rhombohedral PbSiS₃ in R3c by hybrid DFT (HSE06) → theoretical smallest direct gap 2.105 eV
monoclinic ordered Zr₀.₅Ti₀.₅O₂ in P2₁/m by DFT (PBEsol) → volume 11.3 Å³ per atom